Simulation summary

When Sr3ZrRuO7 (strontium zirconium ruthenium oxide) (I4mm, no. 107) is calculated with AM05 (remark: doubtful: it includes the strain energy of another functional's geometry), the heat of formation is -2.51 eV atom⁻¹. We ran PET-OMat-S (machine-learned potential) on ordered W0.5Mo0.5Al5 (P312, no. 149) and found that its heat of formation is -0.19 eV atom⁻¹. When InNbC2 (indium niobium carbide) (P63mc, no. 186) is calculated with SCAN (remark: doubtful: it includes the strain energy of another functional's geometry), the heat of formation is 0.41 eV atom⁻¹. When CGeMoS (P-6m2, no. 187) is calculated with DFT (PBE), the heat of formation is 0.34 eV atom⁻¹. When NaInGeF6 (F-43m) is calculated with PET-MAD-S 1.6 (machine-learned potential), the heat of formation is -2.62 eV atom⁻¹. We ran SevenNet-0 (machine-learned potential) on AuAg2Cl3 (gold silver chloride) (Cmcm, no. 63) (remark: doubtful: it relaxed to a cell whose proportions differ from the given one's by over 8%) and found that its heat of formation is -0.36 eV atom⁻¹. We ran MACE-MPA-0 (machine-learned potential) on ordered Ta0.5Nb0.5MoP2 (Amm2, no. 38) and found that its heat of formation is -0.78 eV atom⁻¹. We ran DFT (PBE) on CHf2N3Ti2 (Pmm2, no. 25) and found that its heat of formation is -1.55 eV atom⁻¹. We ran TPSS on Si5C4Ge (Imm2) (remark: doubtful: it includes the strain energy of another functional's geometry) and found that its heat of formation is -0.07 eV atom⁻¹. We ran DFT (PBE) on ordered Ba0.5Sr0.5Sb2O6 (P2/m, no. 10) and found that its heat of formation is -1.91 eV atom⁻¹. We ran revTPSS on TiPtS4 (titanium platinum sulfide) (P2/m, no. 10) (remark: doubtful: it includes the strain energy of another functional's geometry) and found that its heat of formation is -0.73 eV atom⁻¹. When Sc3GaAl2N6 (Amm2) is calculated with DFT (PBEsol), the heat of formation is -1.43 eV atom⁻¹. When intermetallic Au7Cu3 (C2, no. 5) is calculated with SevenNet-l3i5 (machine-learned potential), the heat of formation is 0.01 eV atom⁻¹. We ran DFT (PBE) on Sr2TiN2Br2 (I4/mmm) and found that its heat of formation is -1.57 eV atom⁻¹. We ran DFT (PBEsol) on ordered LiInSe0.5S1.5 (C2, no. 5) and found that its heat of formation is -0.93 eV atom⁻¹. When Ba3TaTi2O9 (barium tantalum titanium oxide) (P4/mmm, no. 123) is calculated with DFT (PBEsol) (remark: doubtful: it includes the strain energy of another functional's geometry), the heat of formation is -3.14 eV atom⁻¹.